C10H8Br2Cl2N2Pd [#2], under 2 GPa pressure
functional: r2SCAN+D3(BJ)-ATM
remark: doubtful
conduction-band effective mass: 6.25 mₑ

K4Cu2AsSb [Amm2], -2% uniaxial strain along [100]
functional: LDA
conduction-band effective mass: 0.24 mₑ

Al6Si5 [R-3c], at 5 GPa
functional: HSE06
conduction-band effective mass: 0.22 mₑ

Pb5S2SeTe2 [C2/m]
functional: r²SCAN
remark: doubtful
conduction-band effective mass: 0.16 mₑ

Cu2GaAlO4 [P-3m1], +0.8% biaxial strain in the (0001) plane
functional: LDA
conduction-band effective mass: 0.55 mₑ

InAl4P2As3 [#44]
functional: vdW-DF
conduction-band effective mass: 0.11 mₑ

In3GaAl2Sb6 [Cm], Cm order with 67% unlike pairs
functional: r²SCAN
conduction-band effective mass: 0.04 mₑ

AsOF [#4], (010) biaxial strain, ε = +1%
functional: AK13
conduction-band effective mass: 1.51 mₑ

Pb2MgSnTe4 [R3m]
functional: PBEsol
conduction-band effective mass: 0.15 mₑ

Mg7MnO8 [#123]
functional: r²SCAN
remark: doubtful
conduction-band effective mass: 0.55 mₑ

C6H8Cl2N2Pd [#13], (010) biaxial strain, ε = -1%
functional: rVV10
conduction-band effective mass: 1.63 mₑ

Cd3BeS2Te2 [#6], (001) biaxial strain, ε = -0.75%
functional: HSE06
conduction-band effective mass: 0.18 mₑ

C2H6Hg [#14], under 1.5 GPa pressure
functional: r2SCAN+D3(BJ)
conduction-band effective mass: 0.83 mₑ

Cu2NbVO6 [#146], ε_[0001] = -4.5%, uniaxial
functional: rev-vdW-DF2
conduction-band effective mass: 2.27 mₑ

C6H4S4 [#14], under 4.5 GPa pressure
functional: rVV10
remark: doubtful
conduction-band effective mass: 1.12 mₑ

C5H8N4O4 [#9], under 6 GPa pressure
functional: rVV10
remark: doubtful: two programs disagree under rVV10
conduction-band effective mass: 3.46 mₑ